Computed values

InAlB2Sb4 (Cm, No. 8) was studied in r²SCAN, where its density of states within about 0.2 eV of the Fermi level equals 0.086 states/eV per atom.

A tellurium dopant on a phosphorus site in molybdenum phosphide (P3m1, No. 156) (1/18 substitution) was studied in GGA-PBE, where its substitution energy equals 3.08 eV.

Within rVV10, the (0001) facet of titanium monocarbide (P63/mmc, No. 194) (4.3 Å thick film) (remark: doubtful: it includes the strain energy of another functional's geometry) is found to have a surface energy of 1.81 J/m2. In experiments on TiC (Fm-3m), the mean surface energy is 1.19 J/m² (face).

The (001) facet of orthorhombic TiNiSi (Pnma, No. 62) (7.0 Å thick film) was studied in MACE-MPA-0 (machine-learned potential), where its surface energy equals 2.46 J/m2.